- FeNi2 (101) [I4_1/amd], 10.3 Å thick film: r²SCAN net magnetic moment μ 1.50 μB per atom
- ScCu4In [F-43m], silver substitutional on copper, 1 in every 16 substituted: r²SCAN average DOS within approximately ±0.4 eV of the Fermi level 0.205 states/eV per atom
- rock-salt ScN [Fm-3m], neutral scandium vacancy, 32-atom simulation cell: GGA-PBEsol mean radial shift ⟨Δr⟩ of the defect's first neighbours (negative if inward) 0.124 Å, maximum host-atom displacement 0.124 Å
- K2NaYI6 [R3], tellurium substitutional on iodine (site 2 of 2), 1 in every 18 substituted: SOGGA net μ_spin per cell 1.001 Bohr magnetons, largest atomic spin magnetic moment 0.410 Bohr magnetons
- La2ScPt4Ga3 [P-4m2], neutral C interstitial, 30-atom cell: r2SCAN+SOC average DOS within approximately ±0.4 eV of the Fermi level 0.552 states/eV per atom
- Zr5MnSb3 [P6_3/mcm], titanium substitutional on zirconium (8-fold site), 1 in every 20 substituted: HSE average DOS within approximately ±0.4 eV of the Fermi level 0.516 states/eV per atom, spin polarization ratio near the Fermi energy -5.52 %, largest atomic spin magnetic moment 4.245 Bohr magnetons
- HfScAs [Pmm2]: GGA-PBEsol reflectance at 589 nm 46.56 %, refractive index at a wavelength of 589 nm 3.061, refractive index at a wavelength of 193 nm 1.786, imaginary part of the refractive index at 193 nm 2.452
- Ga4Al3As7 [Imm2], neutral gallium vacancy (site 2 of 4), 28-atom simulation cell: HSE calculated largest energy gap near the Fermi level 1.371 eV, calculated energy gap between occupied and unoccupied states 0.000 eV
- ZnInAlTe4 [I-4], lead substitutional on indium, 1 in every 8 substituted: GGA-PBEsol (remark: doubtful: the moment doesn't fit the electron count, so bands are partly filled on this k-mesh) net μ_spin per cell 0.749 Bohr magnetons, largest atomic spin magnetic moment 0.075 Bohr magnetons
- Co3Ni5 [Cmmm]: SOGGA average DOS within approximately ±0.4 eV of the Fermi level 1.245 states/eV per atom, spin polarization ratio near the Fermi energy -70.92 %, largest atomic spin magnetic moment 1.687 Bohr magnetons
- Ba3Fe2InO9 [P-3m1]: r2SCAN+rVV10 average DOS within approximately ±0.4 eV of the Fermi level 0.142 states/eV per atom, spin polarization ratio near the Fermi energy 60.16 %, largest atomic spin magnetic moment 3.010 Bohr magnetons
- CdCN2 (11-20) [R-3m], 12.3 Å thick film: r2SCAN+D3(BJ) electron affinity 2.51 eV